solid La2(C4H14NSi2)6 (C4H14NSi2 has SMILES C[SiH](C)[N-][SiH](C)C) (P-1 molecular crystal with 2 formula units in the primitive unit cell) was studied in rev-vdW-DF2, where its mean La-N bond length equals 2.508 Å, its mean bridged La-La distance equals 3.914 Å, its shortest intermolecular C-H contact equals 2.73 Å, its shortest intermolecular H-H contact equals 2.16 Å and its shortest intermolecular Si-H contact equals 3.21 Å.